| formula | system | functional | CBM effective mass [m_e] |
|---|---|---|---|
| 2H-SnS2 | -3% biaxial strain in the (0001) plane | PBE+D3(BJ) | 0.38 |